Simulation summary

cubic titanium monofluoride (TiF) (space group Fm-3m) (under 10 GPa pressure) was studied in PBE (remark: doubtful: it includes the strain energy of another functional's geometry), where its enthalpy difference with respect to the P42/mmc structure equals 450.3 meV atom⁻¹.